First-principles data

beta-SiC, vanadium atom occupying a carbon lattice site, charge state +1, 2 unpaired electrons, off-site V resembling a vacancy-interstitial pair, free-carrier scattering neglected, defect concentration 1 × 10²⁰ cm⁻³ | PBEsol (partly with r2SCAN force constants) + T-matrix and Boltzmann transport (remark: the same calculation in r2SCAN missed its lab check on dopants that give free carriers; leaves out scattering by the defect's spin or reorientation; may not be converged in the phonon mesh; sensitive to a small gap between the defect's levels) | LTC at 300 K with the defect modelled solely by its mass difference ΔM 274 W/(m K)
ZnInGaO4 in #160, lead atom occupying a zinc lattice site, orientationally averaged, ordered configuration, 1×10²⁰ cm⁻³ defects in the +2 charge state, without scattering by free carriers | PBEsol (partly with r2SCAN force constants) + T-matrix and Boltzmann transport (remark: the same calculation in r2SCAN missed its lab check on dopants that give free carriers; the defect's scattering is probably a little low; the real, disordered material conducts heat much less well) | phonon thermal conductivity k_ph at 300 K for a Casimir length of 20 nm 4.45 W/(m K) | phonon thermal conductivity k_ph at 300 K for a Casimir length of 100 nm 6.89 W/(m K) | phonon thermal conductivity k_ph at 300 K for a Casimir length of 1000 nm 10.7 W/(m K)